Computed values

compound, system, theory, remark, result
alpha-quartz silica, "Mg_Si-v_O pair, charge 0, atom: O with 1 Si at 1.55 Å and 1 Mg at 1.82 Å, 1.8 Å from the defect", r²SCAN ΔSCF, such values missed their lab check, screening contribution to the O 1s binding-energy shift with respect to the pristine crystal -0.20 eV
zincblende GaN with 50% In cation substitution, "σ = 0, single SQS configuration, Ga24In24N48", r2SCAN meta-GGA, not checked against measurements, energy above the wurtzite phase 14.8 meV per formula unit
N2O on free-standing monolayer MoS2 with 1/16 of the top-layer S atoms removed, "intact molecule, surface coverage 0.72 nm^-2", r²SCAN+rVV10, "at best metastable, as a reacted form is lower in r2SCAN+rVV10", "total Bader charge summed over the adsorbate atoms, net of nuclear charge -0.93 e; vacuum-level change caused by the adsorbate 0.10 eV"
gallium nitride, "Fe_Ga-v_Ga pair, charge -2, spin 3, about C1 symmetry, nucleus: Ga with 4 N at 1.90 to 1.96 Å, 3.17 Å from the atom with the most spin", PBEsol on HSE06 geometries, not a gapped ground state in this method; the isotropic part lacks core polarization, A_iso(⁶⁹Ga) -2.90 MHz; ⁶⁹Ga anisotropic hyperfine parameter b (A∥ = a + 2b) 1.16 MHz